First-principles data

According to PET-OMat-S (machine-learned potential), Fe7RhNi2 (P3m1) has a volume of 11 Å³/atom.
According to r2SCAN, Ru2PdNi3GeSi2 (Ama2) (at 6 GPa) has a density of states within about 0.4 eV of the Fermi level of 0.550 states/eV per atom.
According to r2SCAN, the magnesium copper iodide MgCu2I4 (I-42m) has a calculated band gap of 2.4 eV.
According to r2SCAN, the strontium tin lead oxide Sr8SnPbO12 (R-3) (under uniaxial strain of +2% in the [11-20] direction) has a median energy of the optical transitions of 8.629 eV, an energy relative to the unstrained cell of 1.857 meV/atom and a uniaxial stress, positive in tension of 1.983 GPa.
According to r2SCAN, the Ta-Ru-Mg compound Ta8Ru3Mg (P4/mmm) has a formation energy of -0.1 eV/atom.
At the PET-OMat-S (machine-learned potential) level, Y4GeBiSe2 (Imma) (at 0.5 GPa) shows a volume of 26 Å³/atom.
At the HSE06 level, MgS5Se3Zn7 (P3m1) shows a calculated band gap of 2.7 eV.
At the HSE06 level, TlICl6 (R-3m) shows a calculated band gap of 2.7 eV.
At the PBEsol+D3(BJ)-ATM level, CO2 (carbon dioxide) (P4_2/mnm) (at 4 GPa) shows a lowest optical phonon at the zone centre (negative if imaginary) of 139.6 cm⁻¹.
At the PET-MAD-S 1.6 (machine-learned potential) level, Cd4S2SeTe (P3m1) shows a lowest optical phonon at the zone centre (negative if imaginary) of 17.69 cm⁻¹.
According to LAK, Hf3Zr3N2 (R32) has a density of states within about 0.2 eV of the Fermi level of 0.655 states/eV per atom.
According to HSE06, Al3As4In3P2 (P3m1) has an onset of strong absorption (10 per μm) of 2.704 eV, a reflectance at 589 nm of 29.53 %, a refractive index at 589 nm of 3.373, an extinction coefficient at 589 nm of 0.148, a refractive index at 193 nm of 1.560 and an extinction coefficient at 193 nm of 2.806.